Calculated properties

Within SevenNet-l3i5 (machine-learned potential), CrRu5Al4 (P4/mmm) (remark: without LO-TO splitting) is found to have a maximum zone-center phonon frequency (no LO-TO splitting) of 390 1/cm.
Within PET-MAD-S 1.6 (machine-learned potential), Sc4S (R-3m) (remark: without LO-TO splitting) is found to have a maximum zone-center phonon frequency (no LO-TO splitting) of 329 1/cm.
Within PBEsol, Au2CuSn4 (C2/m) (remark: without LO-TO splitting) is found to have a maximum zone-center phonon frequency (no LO-TO splitting) of 198 1/cm.
Sr2Ir2Si (C2/c) was studied in PET-OMat-S (machine-learned potential) (remark: without LO-TO splitting), where its maximum zone-center phonon frequency (no LO-TO splitting) equals 395 1/cm.